Calculated properties

Bi2TiAlO6 in No. 107 by DFT-PBEsol (remark: doubtful: the cell and its end members may not have kept one structure) => ΔH$_{mix}$ relative to BiAlO$_{3}$ (P4mm) and BiTiO$_{3}$ (P4mm) 14.79 meV atom⁻¹